| crystal | case | method | Si-H distance (breaking bond) [Å] | Si-H Mayer bond order (breaking bond) | Cu-Si distance (forming bond) [Å] | Cu-Si Mayer bond order (forming bond) | Cu-H distance (forming bond) [Å] | Cu-H Mayer bond order (forming bond) |
|---|---|---|---|---|---|---|---|---|
| transition state of the gas-phase oxidative addition Cu(acac) + SiH2Cl2 → CuH(SiHCl2)(acac) | triplet path; acac: acetylacetonate | ωB97X-D3(BJ) | 1.52 | 0.80 | 2.48 | 0.70 | 2.62 | 0.08 |